{"compound": "La4N2O3", "space_group": "C2/m, #12", "system": "(010)-oriented surface, d_slab = 3.7 Å", "method": "EV93", "E_vac − E_CBM [eV]": 1.57}
{"compound": "Ga6PAs5", "space_group": "C2, #5", "system": "(100)-oriented surface, d_slab = 6.0 Å", "method": "r2SCAN meta-GGA", "E_vac − E_CBM [eV]": 4.78}
{"compound": "RbCl2", "space_group": "I4/mmm, #139", "system": "(100)-oriented surface, d_slab = 9.0 Å", "method": "DFT (PBEsol)", "E_vac − E_CBM [eV]": 4.16}
{"compound": "PoBiBr", "space_group": "P3m1, #156", "system": "two-dimensional structure, 1-layer-thick film", "method": "MS2", "remark": "doubtful", "E_vac − E_CBM [eV]": 3.91}